With binary-encounter-Bethe (BEB) theory on Hartree-Fock orbitals with an ωB97M-V threshold, we obtain for gaseous PFBr (name: bromofluorophosphorus) (remark: not checked against measurements) a σ_ion (total, electron impact, 10 eV) of 0.144 Å², a σ_ion (total, electron impact, 12 eV) of 0.391 Å², a σ_ion (total, electron impact, 15 eV) of 1.48 Å², a σ_ion (total, electron impact, 20 eV) of 3.18 Å², a σ_ion (total, electron impact, 30 eV) of 5.57 Å² and a σ_ion (total, electron impact, 50 eV) of 7.44 Å². With binary-encounter-Bethe (BEB) theory on Hartree-Fock orbitals with an ωB97M-V threshold, we obtain for gaseous GeCl3(StBu) (name: (tert-butanethiolato)trichlorogermane) (remark: not checked against measurements) a σ_ion (total, electron impact, 10 eV) of 0.0878 Å², a σ_ion (total, electron impact, 12 eV) of 0.486 Å², a σ_ion (total, electron impact, 15 eV) of 2.61 Å², a σ_ion (total, electron impact, 20 eV) of 8.44 Å², a σ_ion (total, electron impact, 30 eV) of 16.8 Å² and a σ_ion (total, electron impact, 50 eV) of 23.7 Å². Calculations on gaseous Si(OH)2 (name: dihydroxosilicon) with binary-encounter-Bethe (BEB) theory on Hartree-Fock orbitals with an ωB97M-V threshold (remark: not checked against measurements) yield a σ_ion (total, electron impact, 10 eV) of 0.0443 Å², a σ_ion (total, electron impact, 12 eV) of 0.404 Å², a σ_ion (total, electron impact, 15 eV) of 0.931 Å², a σ_ion (total, electron impact, 20 eV) of 2.18 Å², a σ_ion (total, electron impact, 30 eV) of 4.17 Å² and a σ_ion (total, electron impact, 50 eV) of 5.86 Å². With binary-encounter-Bethe (BEB) theory on Hartree-Fock orbitals with an ωB97M-V threshold, we obtain for gaseous PtF (name: platinum monofluoride) (remark: not checked against measurements; its ionization threshold is unsure; Hartree-Fock's electronic state may differ from DFT's) a σ_ion (total, electron impact, 10 eV) of 0.00191 Å², a σ_ion (total, electron impact, 12 eV) of 0.234 Å², a σ_ion (total, electron impact, 15 eV) of 1.10 Å², a σ_ion (total, electron impact, 20 eV) of 2.68 Å², a σ_ion (total, electron impact, 30 eV) of 4.84 Å² and a σ_ion (total, electron impact, 50 eV) of 6.67 Å². Calculations on gaseous Ta(NtBu)H3 (name: (tert-butylimido)trihydridotantalum) with binary-encounter-Bethe (BEB) theory on Hartree-Fock orbitals with an ωB97M-V threshold (remark: not checked against measurements; Hartree-Fock's electronic state may differ from DFT's) yield a σ_ion (total, electron impact, 10 eV) of 0.117 Å², a σ_ion (total, electron impact, 12 eV) of 0.658 Å², a σ_ion (total, electron impact, 15 eV) of 2.58 Å², a σ_ion (total, electron impact, 20 eV) of 6.92 Å², a σ_ion (total, electron impact, 30 eV) of 12.9 Å² and a σ_ion (total, electron impact, 50 eV) of 17.6 Å². Calculations on gaseous AgCl(NH3) (name: amminechlorosilver) with binary-encounter-Bethe (BEB) theory on Hartree-Fock orbitals with an ωB97M-V threshold (remark: not checked against measurements; Hartree-Fock's electronic state may differ from DFT's) yield a σ_ion (total, electron impact, 10 eV) of 0.307 Å², a σ_ion (total, electron impact, 12 eV) of 1.29 Å², a σ_ion (total, electron impact, 15 eV) of 2.80 Å², a σ_ion (total, electron impact, 20 eV) of 5.26 Å², a σ_ion (total, electron impact, 30 eV) of 8.71 Å² and a σ_ion (total, electron impact, 50 eV) of 11.5 Å². Calculations on gaseous ZnMe(CH2SiMe3) (name: methyl(trimethylsilylmethyl)zinc) with binary-encounter-Bethe (BEB) theory on Hartree-Fock orbitals with an ωB97M-V threshold (remark: not checked against measurements) yield a σ_ion (total, electron impact, 10 eV) of 0.177 Å², a σ_ion (total, electron impact, 12 eV) of 0.723 Å², a σ_ion (total, electron impact, 15 eV) of 2.56 Å², a σ_ion (total, electron impact, 20 eV) of 7.37 Å², a σ_ion (total, electron impact, 30 eV) of 14.1 Å² and a σ_ion (total, electron impact, 50 eV) of 19.4 Å². Calculations on gaseous Hf(tBu)Cl3 (name: (tert-butyl)trichlorohafnium) with binary-encounter-Bethe (BEB) theory on Hartree-Fock orbitals with an ωB97M-V threshold (remark: not checked against measurements; Hartree-Fock's electronic state may differ from DFT's) yield a σ_ion (total, electron impact, 10 eV) of 0.161 Å², a σ_ion (total, electron impact, 12 eV) of 0.490 Å², a σ_ion (total, electron impact, 15 eV) of 2.24 Å², a σ_ion (total, electron impact, 20 eV) of 7.73 Å², a σ_ion (total, electron impact, 30 eV) of 15.3 Å² and a σ_ion (total, electron impact, 50 eV) of 21.6 Å².